Computed values

| Crystal | Space group | Case | Functional | Remark | Result |
|---|---|---|---|---|---|
| 2H-tungsten disulphide | P63/mmc | H in an interstitial position | r2SCAN+rVV10 with HSE06 band edges | - | ZPL energy for hole capture by the 0 charge state 0.98 eV; lattice reorganization energy λ (h⁺ capture, initial q = 0) 0.58 eV |
| monoclinic Cu2CdGeSeS3(11-2) slab | Cm | Se termination above Ge, from the bulk band edges | HSE | - | ionization potential 5.68 eV |
| diamond cubic Si | Fd-3m | Ga on Si's site next to interstitial Cr | HSE | shallow levels aren't counted | maximum stable defect charge q 1 e; lowest stable charge state q_min 0 e |
| LaRh6Ge4 | P-6m2 | (10-10) surface, ending in half a plane of La over Rh | r²SCAN | - | work function φ 3.52 eV |
| monoclinic IGZO (InGaZnO4) | P2/m | vacancy-Al pair (v_Zn–Al_Ga), an ordered alloy | r²SCAN | the host may rearrange around Al_Ga–v_Zn(0); Al_Ga–v_Zn can rearrange into a lower defect | metastable ε(0/-) − E_v 0.10 eV |
| SrCuP2O7 | P21/c | Cu and Sr on each other's sites, charge: 0 | r²SCAN | - | formation energy of a close antisite pair 2.79 eV |
| cubic manganese monogermanide (MnGe) | P213 | dilute B incorporated on the Ge sublattice | r²SCAN | with a chemical potential of 0.0 eV for the replaced atom | heat of solution with respect to the pure elemental solute 1.33 eV |
| rhombohedral CaSnF6 | R-3 | native F interstitial | HSE | - | ε(+/0) − E_v 1.15 eV; E_c − ε(+/0) 7.00 eV; ε(0/-) − E_v 2.90 eV; E_c − ε(0/-) 5.25 eV |
| triclinic La2W2O9 | P-1 | C incorporated on the O sublattice, site 2i at 0.49 0.15 0.72, in the growth that favours it most | r2SCAN with HSE06 band edges | further charges may be stable | defect formation energy at the valence band maximum (q = -2) 10.52 eV |
| Ba3MnSn2O9 | P-3m1 | (10-10) surface, ending in half a plane of O over BaSnO, 2 O and BaSnO, from the bulk band edges | HSE | - | ionization potential 7.37 eV |
| Ca3Ge2P4 | P21/c | (010) surface, ending in Ca2P over P, from the bulk band edges | HSE | - | ionization potential 4.64 eV |
| cubic Nb2Co21B6(111) slab | Fm-3m | 3 Co termination above 3 Co and 3 B | r²SCAN | - | average surface stress (f_xx + f_yy)/2 (positive in tension) 2.3 N/m |
| BaNi2V2O8 | R-3 | - | r2SCAN+U | - | magnetic moment 0.00 Bohr magnetons per atom |
| rhombohedral Sr6CaHf(BO3)6 | R-3 | La incorporated on the Sr sublattice | r2SCAN with HSE06 band edges | further charges may be stable | number of unpaired electrons in the +1 charge state 0.00; number of unpaired electrons in the 0 charge state 1 |
| magnesium metasilicate orthopyroxene | - | P incorporated on the Si sublattice, site 8c at 0.05 0.73 0.66, in the growth that favours it most | r2SCAN with HSE06 band edges | - | formation energy with the Fermi level at midgap 0.22 eV |
| Y4C7 | P21/c | B on C's site, site 2a at 0 0 0, in the growth that favours it most | r2SCAN with HSE06 band edges | - | defect formation energy at the valence band maximum (q = +3) 0.64 eV; defect formation energy at the valence band maximum (q = +2) 0.92 eV; defect formation energy at the valence band maximum (q = +1) 1.22 eV; defect formation energy at the valence band maximum (q = 0) 1.52 eV; defect formation energy at the valence band maximum (q = -1) 2.53 eV |
| gallium(III) phosphide (GaP) | - | H-Mg pair (H_i–Mg_Ga) | r²SCAN | - | pairing energy ((Mg_Ga-H_i)[0] from Mg_Ga[-] + H_i[+], > 0 is attractive) 0.73 eV; pairing energy ((Mg_Ga-H_i)[2-] from Mg_Ga[-] + H_i[-], > 0 is attractive) -0.18 eV |
| trigonal lanthanum oxyselenide (La2O2Se) | P-3m1 | vanadium incorporated on the La sublattice | r2SCAN with HSE06 band edges | - | number of unpaired electrons in the +2 charge state 0.00; number of unpaired electrons in the +1 charge state 1; number of unpaired electrons in the 0 charge state 2; number of unpaired electrons in the -1 charge state 3; number of unpaired electrons in the -2 charge state 4 |
| monoclinic Ca2BiGaO6 | P21/c | Tm incorporated on the Ca sublattice | HSE | further charges may be stable; 4f levels left out | ε(+/0) − E_v 2.72 eV; E_c − ε(+/0) 0.02 eV |
| cubic Hf4N(111) slab | Pm-3m | 4 Hf termination above N and, on the other side, N termination above 4 Hf | r²SCAN | - | mean E_surf 2.07 J/m^2; mean tensile surface stress τ (in-plane average) -1.0 N/m |
| monoclinic AgInTeS | Cc | Sr incorporated on the Ag sublattice | r2SCAN+rVV10 with HSE06 band edges | - | ε(+/0) − E_v 1.14 eV; E_c − ε(+/0) 0.01 eV |
| NiRhAs | P4/nmm | (001) surface, ending in Rh over As | r²SCAN | - | work function φ 4.34 eV |
| cubic La4As3(211) slab | I-43d | a half-occupied layer of La termination above La and As | r2SCAN+rVV10 | - | work function φ 2.57 eV |
| orthorhombic Ba5Sb4 | Cmce | Te incorporated on the Sb sublattice, site 8d at 0.2 0 0, in the growth that favours it most | r2SCAN+rVV10 with HSE06 band edges | - | formation energy with the Fermi level at midgap 0.32 eV |